DFT results

r²SCAN+rVV10 predicts that an unsupported 8-cation-layer (011) slab cleaved from ferroelectric o-Hf$_{0.5}$Zr$_{0.5}$O$_2$ (Pca21) (bare slab strained biaxially to -1.5%, with c as the polar axis and Hf planes alternating with Zr planes) (remark: not checked against measurements; it may have no barrier to the lower form; only metastable) has a mean bond length in cation layer 1 (counted from the polarization's positive face) of 2.067 Å, a mean bond length in cation layer 2 (counted from the polarization's positive face) of 2.132 Å, a mean bond length in cation layer 3 (counted from the polarization's positive face) of 2.116 Å, a mean bond length in cation layer 4 (counted from the polarization's positive face) of 2.108 Å, a mean bond length in cation layer 5 (counted from the polarization's positive face) of 2.109 Å and a mean bond length in cation layer 6 (counted from the polarization's positive face) of 2.122 Å.
r²SCAN+rVV10 gives an unsupported 8-cation-layer (101) slab cleaved from ferroelectric o-HfO$_2$ (Pca21) (c as the polar axis, uptake of 3 HCl per surface in a 36 Å² cell) (remark: not checked against measurements; it may have no barrier to the lower form; only metastable) a mean bond length in cation layer 1 (counted from the polarization's positive face) of 2.222 Å, a mean bond length in cation layer 2 (counted from the polarization's positive face) of 2.141 Å, a mean bond length in cation layer 3 (counted from the polarization's positive face) of 2.109 Å, a mean bond length in cation layer 4 (counted from the polarization's positive face) of 2.112 Å, a mean bond length in cation layer 5 (counted from the polarization's positive face) of 2.126 Å and a mean bond length in cation layer 6 (counted from the polarization's positive face) of 2.110 Å.